r2SCAN meta-GGA gives tetragonal Cu₁₅Ga₄Si (space group No. 123) an enthalpy of formation of -0.09 eV per atom.

r2SCAN meta-GGA gives orthorhombic ZrNiZn₂ (space group No. 63) an enthalpy of formation of -0.36 eV per atom.

r2SCAN meta-GGA gives tetragonal Ti₅PdPt₄ (space group No. 123) an enthalpy of formation of -0.90 eV per atom.

r2SCAN+rVV10 gives tetragonal Cs₂Sr₂SbP (space group No. 99) an enthalpy of formation of -0.95 eV per atom.

r2SCAN meta-GGA gives monoclinic Na₄CdUO₆ (space group No. 12) an enthalpy of formation of -2.30 eV per atom.

r2SCAN meta-GGA gives monoclinic Sr₂MgCu₆Zn (space group No. 12) an enthalpy of formation of -0.04 eV per atom.

r2SCAN meta-GGA gives SrZn2Ga6 (space group P4/mmm) an enthalpy of formation of -0.15 eV per atom.

r2SCAN meta-GGA predicts that orthorhombic GeO₂ (space group No. 70) has an enthalpy of formation of -1.69 eV per atom. In experiments on GeO2 (phase not stated), the formation enthalpy is -580 kJ/mol (298 K).

r2SCAN meta-GGA predicts that tetragonal SrZrTaIr₂ (space group No. 119) has an enthalpy of formation of -0.64 eV per atom.

r2SCAN meta-GGA predicts that tetragonal MgCdS₂ (space group No. 123) has an enthalpy of formation of -1.18 eV per atom.

r2SCAN+rVV10 predicts that trigonal CsGaHfCl₆ (space group No. 163) has an enthalpy of formation of -1.93 eV per atom.

r2SCAN+rVV10 predicts that Cs2Ti2S9 (space group R3) has an enthalpy of formation of -1.16 eV per atom.